* orthorhombic SnS2 (Pbca, No. 61), fixed ZrS2 cell: revM06 calculated energy band gap 2.2 eV [measured: SnS2 (P-3m1): band gap = 2.28 eV (single crystal, p-type, halogen-free vapor transport, 5% excess sulfur)]
* tetragonal CoAl4 (I4/mmm, No. 139), [110], [001] shear strain component = +3.38%: LDA calculated energy band gap 0.0 eV